Simulation summary

Task: estimate the r2SCAN result for hexagonal Ca$_{2}$Cu$_{3}$Ga$_{6}$ (space group P$\bar{6}$2m).
Answer: density 5.75 g/cm³, energy above competing phases 36 meV/atom, cohesive energy 3.34 eV/atom and states at Fermi level 0.31 per eV per atom

Task: estimate the r2SCAN+rVV10 result for Ia-3 Mg3P2(100) on Fd-3m Si(100).
Answer: work of separation 1.56 J/m², shortest distance across 2.21 Å and interface dipole -0.408 eV

Task: estimate the HSE06 with r2SCAN's spin-orbit shift result for an InOBr/HfS$_{2}$ heterobilayer.
Answer: calculated lower sheet's gap 2.01 eV and calculated upper sheet's gap 3.65 eV

Q: What does r2SCAN with hybrid band edges give for a-B$_{0.7}$Ba$_{0.3}$O$_{1.35}$/GaN (remark: a learned potential made the glass)?
A: The hole barrier is 1.64 eV.

Q: What does r2SCAN+rVV10 with HSE06 band edges give for R-3m Ge4As2Te7(0001) on P63/mmc MoTe2(0001)?
A: The valence offset (film less substrate) is 0.751 eV and the conduction offset (film less substrate) is -0.293 eV.

Q: What does HSE06+SOC give for InAs0.125P0.875/In0.4375Ga0.5625As on InP(001)?
A: The electron barrier from the first layer into the second is -0.238 eV, the hole barrier from the first layer into the second is -0.369 eV, the calculated first layer's gap is 1.23 eV and the calculated second layer's gap is 0.627 eV.

Q: What does r2SCAN+rVV10 with HSE06 band edges give for ML TiS$_{3}$ on an Ag (100) electrode (remark: this method failed a lab check: a barrier's change between two contacts, against spectra)?
A: The electron barrier is 0.160 eV and the hole barrier is 0.955 eV.

Q: What does r2SCAN give for rhombohedral Sc$_{8}$CN$_{3}$ (space group R$\bar{3}$m)?
A: The formation energy is -1.22 eV/atom.